| Crystal | Space group | Theory | Mean atomic volume [Å^3/atom] |
|---|---|---|---|
| zinc oxide (Zn3O2) | #166 | DFT (r2SCAN) | 11 |